When Sn2Zn (Fm-3m) is calculated with DFT-PBEsol, the lowest optical phonon frequency at Γ (imaginary shown as negative) is 78.04 cm-1. When LaSb2O4Br (P4/mmm) is calculated with DFT (r2SCAN), the formation energy per atom is -2.08 eV/atom.